Simulation summary

## Cu<sub>2</sub>Ag (C2/m), neutral Cu monovacancy (site 2 of 3), 36-atom cell
HSE06 results
density of states within about 0.4 eV of the Fermi level: 0.239 states/eV per atom

## CaSr<sub>3</sub>Ba<sub>2</sub>O<sub>6</sub> (C2)
r²SCAN results
volume: 18 Å³/atom

## Ru<sub>6</sub>Nb<sub>5</sub>Ta (Immm), (010) slab, 10.3 Å film
r²SCAN results
surface energy: 2.8 J/m2

## Cu<sub>3</sub>CaSr<sub>2</sub>O<sub>6</sub> (C2/m)
rev-vdW-DF2 results
density of states within about 0.4 eV of the Fermi level: 0.204 states/eV per atom

## Rh15Ir2Pt19 (Cm), close pair
HISS results
remark: doubtful: it includes the strain energy of another functional's geometry
interaction energy of the pair (negative for attraction): -0.079 eV

## AlMn (P4/mmm), Hg substitutional on Al, 1 in 16
r²SCAN results
density of states within about 0.4 eV of the Fermi level: 0.515 states/eV per atom
spin polarisation near the Fermi level: -41.92 %
net spin moment of the cell: 42.1 μB
largest spin moment on one atom: 2.799 μB

## CuAu (P-3m1), Ag substitutional on Cu, 1 in 18
LDA results
remark: doubtful: it includes the strain energy of another functional's geometry
substitution energy: -0.2 eV

## MnBiS2Br (C2/m), (100) surface, 18.7 Å film
r²SCAN+rVV10 results
remark: not the ground state
ionization potential: 4.4 eV

## Al<sub>2</sub>CuRu<sub>3</sub> (P-3m1), (10-10) slab, 7.3 Å film
r²SCAN+D3(BJ)-ATM results
density of states within about 0.2 eV of the Fermi level: 0.678 states/eV per atom

## Ni8Al (I4/mmm)
PBEsol+DMFT results
largest lasting moment of a d shell in the paramagnet: 0.231 μB
largest instantaneous moment of a d shell: 1.026 μB

## Nb<sub>3</sub>Ge<sub>2</sub> (P4/mbm), (100) slab, 10.2 Å film
r²SCAN+D3(BJ) results
calculated band gap: 0.0 eV

## PtPd<sub>5</sub>ScMg (I2<sub>1</sub>2<sub>1</sub>2<sub>1</sub>)
LDA results
remark: doubtful: it includes the strain energy of another functional's geometry
energy of mixing from MgScPd6 and MgScPt6 in the P4/mmm structure: -1.858 meV/atom

## Rh<sub>2</sub>ThB<sub>2</sub>C (I4/mmm), (100) slab, 3.8 Å film
MS-B86bl results
work function: 4.0 eV

## Al<sub>2</sub>Ga<sub>4</sub>PAs<sub>5</sub> (Pm), neutral Cu interstitial, 24-atom cell
mBEEF results
calculated widest gap near the Fermi level: 1.086 eV
calculated gap between filled and empty levels: 0.000 eV

## MoSi2-type PdTi<sub>2</sub>, As substitutional on Pd, 1 in 9
GAM results
remark: doubtful: it includes the strain energy of another functional's geometry
substitution energy: -0.1 eV

## Zn3CdSn4As6Sb2 (P1)
r²SCAN results
formation energy: -0.2 eV/atom